At the PBEsol level, GaB3N4 in Pm shows a volume of 7.7 Å³/atom.
At the r2SCAN level, AgPdSc in Fmm2 shows a volume of 17.7 Å³/atom.
At the r2SCAN level, Zn4Mg3S7 in R3m shows a volume of 20.9 Å³/atom.
At the LDA level, Bi2Se2IBr in Pm shows a volume of 31.7 Å³/atom.
According to SG4, PbCaF6 in Fm-3m (at 4 gigapascals) has a volume of 19.0 Å³/atom.
At the r2SCAN level, ZrMg2N2 in P-3m1 shows a volume of 13.7 Å³/atom.
At the HSE06 level, CaSnF6 in Fm-3m shows a volume of 18.8 Å³/atom.
At the SevenNet-l3i5 (machine-learned potential) level, Fe2NdSi2 in I4/mmm shows a volume of 15.8 Å³/atom.